Calculated properties

Sr<sub>2</sub>NiO<sub>3</sub>Cl, (100) thin film, ~8 Å thick, outermost Ni replaced by V
functional: DFT-HSE06
ionization potential: 4.95 eV

EuHg (space group Pm-3m), neutral Hg-on-Eu antisite, 32-atom cell
functional: DFT-PBEsol
remark: doubtful
density of states within about 0.4 eV of the Fermi level: 2.909 states/eV per atom

Ti<sub>5</sub>AuIn<sub>4</sub> (space group P4/mmm, No. 123), (101) surface plane, slab thickness = 11.7 Å
functional: DFT (LDA)
remark: doubtful: it includes the strain energy of another functional's geometry
surface energy: 1.91 J/m²

ordered SnS<sub>1.5</sub>Se<sub>0.5</sub> (space group Cm, No. 8), two-dimensional crystal, 1L
functional: r2SCAN+D3(BJ)
remark: doubtful
mean electron effective mass: 0.36 electron masses